PET-MAD-S 1.6 (machine-learned potential) gives Mg5CaSe6 (space group C2/m) (at 4 GPa) a mean atomic volume of 20.3 Å3/atom.
optB88-vdW predicts that MoCo2VTa2 (space group C2/m) has an electronic density of states near the Fermi level (within about 0.2 eV) of 1.303 states/eV per atom.